Computed values

Task: estimate the LAK result for cubic MgHfPtZn [F-43m] (at 5 GPa).
Answer: volume 16.6 Å³/atom

Q: What does HSE06 give for monoclinic ordered SbGaS₂.₅Se₀.₅ [C2]?
A: The lowest optical phonon at the zone centre (negative if imaginary) is 32.66 cm⁻¹.

Task: estimate the HSE06 result for trigonal Ga₄Al₂As₅Sb [P3m1].
Answer: computed band gap 0.72 eV

Task: estimate the WC result for Ti3Ta [Cmcm] (remark: doubtful: it includes the strain energy of another functional's geometry).
Answer: formation energy 0.05 eV/atom

Q: What does LDA give for CdGa2SiAs4 [I-42m]?
A: The formation energy is -0.21 eV/atom.

Q: What does LDA give for tetragonal LaNi₂Ga₂ [I4/mmm]?
A: The formation energy is -0.55 eV/atom.

Q: What does G0W0+BSE give for trigonal Ba₂H₃Br [P-3m1]?
A: The refractive index at 589 nm with excitons is 2.172.

Task: estimate the PBEsol result for CsAgS [P4/nmm].
Answer: computed smallest direct gap 0.918 eV

Q: What does PBEsol give for tetragonal La₄Au₂O [I4/mmm]?
A: The elastic constant C33 is 117.4 GPa, the elastic constant C44 is 14.20 GPa, the Poisson's ratio (Hill average) is 0.368, the longitudinal speed of sound in a polycrystal is 3.445 km/s, the transverse speed of sound in a polycrystal is 1.576 km/s and the elastic Debye temperature is 178.4 K.

Task: estimate the HSE06 result for tetragonal Cu₃AgCl₄ [I-42m] (+0.8% biaxial strain in the (001) plane).
Answer: computed smallest direct gap 2.172 eV, energy relative to the unstrained cell 0.220 meV/atom and mean in-plane stress, positive in tension 0.199 GPa

Q: What does OFR2 give for hexagonal VFeSb [P6₃/mmc] (remark: doubtful)?
A: The formation energy is 0.09 eV/atom.

Q: What does PET-MAD-S 1.6 (machine-learned potential) give for monoclinic ordered CaCd₀.₅Zn₀.₅SeS [C2]?
A: The shear modulus (Hill average) is 9.85 GPa, the Young's modulus (Hill average) is 27.61 GPa, the Poisson's ratio (Hill average) is 0.402, the longitudinal speed of sound in a polycrystal is 4.122 km/s, the transverse speed of sound in a polycrystal is 1.669 km/s and the elastic Debye temperature is 184.9 K.

Task: estimate the HSE12s result for tetragonal ordered TiPtSn₀.₅Si₀.₅ [P-4m2].
Answer: computed smallest direct gap 1.318 eV

Q: What does r2SCAN give for monoclinic Sr₆InGa₂Si₃ [C2]?
A: The formation energy is -0.54 eV/atom.

Task: estimate the HSE06 result for Ba2Sc2Si2O [I4/mmm] (remark: doubtful: it includes the strain energy of another functional's geometry).
Answer: formation energy -1.38 eV/atom

Q: What does r2SCAN give for orthorhombic MoIr₂ [Cmcm]?
A: The volume is 14.5 Å³/atom.